Simulation summary

LiVO(PO<sub>4</sub>) [Pnma, orthorhombic] by r2SCAN+U shifted to the HSE06 gap -> refractive index at long wavelengths 1.85, electronic permittivity 3.44, refractive index at 589 nm 1.89, birefringence at long wavelengths 0.209, birefringence at 589 nm 0.232, Abbe number 32
cesium tin antimonide CsSnSb [P6<sub>3</sub>mc, hexagonal] by r2SCAN+rVV10 shifted to the HSE06 gap -> refractive index at long wavelengths 3.24, electronic permittivity 10.5, refractive index at 589 nm 3.82, birefringence at long wavelengths 0.347, birefringence at 589 nm 1.042, onset of direct absorption at 1 per μm 0.72 eV
α-LiPrW<sub>2</sub>O<sub>8</sub> by r2SCAN shifted to the HSE06 gap -> refractive index at long wavelengths 2.04, electronic permittivity 4.16, refractive index at 589 nm 2.09, birefringence at long wavelengths 0.073, birefringence at 589 nm 0.081, Abbe number 31
Fe(NH<sub>3</sub>)<sub>2</sub>PO<sub>4</sub> [Pnma, orthorhombic] by r2SCAN+U shifted to the HSE06 gap -> refractive index at long wavelengths 1.70, electronic permittivity 2.89, refractive index at 589 nm 1.74, birefringence at long wavelengths 0.044, birefringence at 589 nm 0.059, Abbe number 25
Na<sub>4</sub>(AsO<sub>4</sub>)(OH) [Pnma, orthorhombic] by r2SCAN shifted to the HSE06 gap -> refractive index at long wavelengths 1.56, electronic permittivity 2.43, refractive index at 589 nm 1.58, birefringence at long wavelengths 0.009, birefringence at 589 nm 0.008, Abbe number 51
strontium silver aluminum fluoride SrAgAlF<sub>6</sub> [P-31c, trigonal] by r2SCAN shifted to the HSE06 gap -> refractive index at long wavelengths 1.48, electronic permittivity 2.20, refractive index at 589 nm 1.49, birefringence at long wavelengths 0.014, birefringence at 589 nm 0.014, Abbe number 84
calcium magnesium technetium nitride CaMg<sub>2</sub>TcN<sub>4</sub> [Pmn2<sub>1</sub>, orthorhombic] by r2SCAN shifted to the HSE06 gap -> refractive index at long wavelengths 2.65, electronic permittivity 7.01, refractive index at 589 nm 1.67, birefringence at long wavelengths 0.231, birefringence at 589 nm 0.519, onset of direct absorption at 1 per μm 1.35 eV
Mn<sub>4</sub>(PO<sub>4</sub>)<sub>3</sub> [Cc, monoclinic] by r2SCAN+U shifted to the HSE06 gap -> refractive index at long wavelengths 1.88, electronic permittivity 3.52, refractive index at 589 nm 2.14, birefringence at long wavelengths 0.282, birefringence at 589 nm 1.035, onset of direct absorption at 1 per μm 1.87 eV